Simulation summary

r2SCAN molecular dynamics predicts that the recoil ejection of O from the surface of bare bixbyite In2O3(111) (cell 1.78 nm², 0 K, highest O in the slab (3 O-In bonds to the surface) recoiling with 7.885 eV at 50° from the outward normal, azimuth random and open, single trajectory) has a spin moment inside the atomic spheres of the oxygen at 8.68 fs of 0.00 μB, a spin moment inside the atomic spheres of the oxygen at 19.33 fs of 0.76 μB, a spin moment inside the atomic spheres of the oxygen at 32.54 fs of 1.10 μB and a spin moment inside the atomic spheres of the oxygen at 52.5 fs of 1.37 μB.
r2SCAN molecular dynamics predicts that the recoil ejection of O from the surface of bare Cu2O(111) (kick along the outward normal to the O atom, which has 3 O-Cu bonds to the surface and lies 0.01 Å below the highest atom, 1.24 nm² cell at 0 K, one trajectory after a recoil of 7.197 eV) has a spin moment inside the atomic spheres of the oxygen at 5.94 fs of 0.00 μB, a spin moment inside the atomic spheres of the oxygen at 12.99 fs of 0.00 μB, a spin moment inside the atomic spheres of the oxygen at 23.17 fs of 1.17 μB, a spin moment inside the atomic spheres of the oxygen at 34.65 fs of 1.30 μB, a spin moment inside the atomic spheres of the oxygen at 51.74 fs of 1.41 μB and a spin moment inside the atomic spheres of the oxygen at 72.74 fs of 1.47 μB.
r2SCAN molecular dynamics gives the recoil ejection of O from the surface of initially bare TiN(100), then modified (added O: 11.2 per nm²) (kick along the outward normal to the O atom, which has 2 O-Ti bonds to the surface and is outermost, 0.71 nm² cell at 0 K, one trajectory after a recoil of 10.04 eV) a spin moment inside the atomic spheres of the oxygen at 5.01 fs of 0.00 μB, a spin moment inside the atomic spheres of the oxygen at 10.73 fs of 0.00 μB, a spin moment inside the atomic spheres of the oxygen at 16.65 fs of 0.83 μB, a spin moment inside the atomic spheres of the oxygen at 25.47 fs of 1.03 μB, a spin moment inside the atomic spheres of the oxygen at 36.48 fs of 1.21 μB and a spin moment inside the atomic spheres of the oxygen at 49.93 fs of 1.27 μB.
r2SCAN molecular dynamics predicts that the recoil ejection of O from the surface of bare tetragonal SrTiO3(001), SrO-ended (kick along the outward normal to the O atom, which has 1 O-Ti and 4 O-Sr bonds to the surface and is outermost, 1.21 nm² cell at 0 K, one trajectory after a recoil of 10.05 eV) (remark: the fragment may still share charge with the slab where its flight was stopped) has a spin moment inside the atomic spheres of the oxygen at 4.98 fs of 0.00 μB, a spin moment inside the atomic spheres of the oxygen at 10.36 fs of 0.00 μB, a spin moment inside the atomic spheres of the oxygen at 15.29 fs of 0.00 μB, a spin moment inside the atomic spheres of the oxygen at 21.96 fs of 0.57 μB, a spin moment inside the atomic spheres of the oxygen at 29.52 fs of 0.82 μB and a spin moment inside the atomic spheres of the oxygen at 36.47 fs of 0.88 μB.